Task: estimate the r²SCAN+rVV10 result for a free-standing (010) film of 4 cation layers cut from polar orthorhombic (Pca21) Hf0.5Zr0.5O2 (polar axis c, Hf and Zr in alternate planes, with 2 H2O taken up on each face per 27 Å² cell) (remark: not checked against measurements).
Answer: surface excess stress parallel to the cell edge of length 5.06 Å (positive values indicate tension) -0.93 N/m, surface stress f⊥ (perpendicular to the 5.06 Å cell edge, positive for tension) -1.39 N/m and magnitude of the shear component of the surface stress along the 5.06 Å axis 0.19 N/m

Task: estimate the r²SCAN+rVV10 result for a free-standing (101) film of 8 cation layers cut from polar orthorhombic (Pca21) ZrO2 (polar axis c, with 1 × (Cl⁻ added on the positive face and H⁺ added on the negative face) per 37 Å² cell) (remark: not checked against measurements).
Answer: surface excess stress parallel to the cell edge of length 5.06 Å (positive values indicate tension) 0.48 N/m, surface stress f⊥ (perpendicular to the 5.06 Å cell edge, positive for tension) 3.21 N/m and magnitude of the shear component of the surface stress along the 5.06 Å axis 1.06 N/m